amorphous-phase InGaZnO4, Zn atom (neighbours O at 1.95, 1.98 and 2.02 Å; nearest metal Ga at 2.79 Å; 3.61 Å from the defect) at an O vacancy (charge +1; the missing O was bonded to 2 Ga and 1 Zn; nearest metals Ga at 2.3 Å, Zn at 2.7 Å, Ga at 3.2 Å, Ga at 3.3 Å and Zn at 3.5 Å); r²SCAN (remark: a learned potential made the glass; this form is never the stable one in HSE06); s-like net spin within the atom's PAW radius 0.045 electrons; α minus β p-electron population in the atom's PAW sphere 0.048 electrons; on-site d spin population (PAW sphere) 0.009 electrons